According to HSE12, antimony incorporated on the phosphorus sublattice (7-fold site) in Sc3P2 (Pnma) (1 out of 16) has a N(E) within ~0.4 eV of EF of 0.407 states/eV per atom.
At the PBEsol level, a neutral vacant tungsten site (site 2 of 3) in W5NbTa2 (Pmm2) (periodic cell with 32 atoms) shows a N(E) within ~0.4 eV of EF of 0.850 states/eV per atom.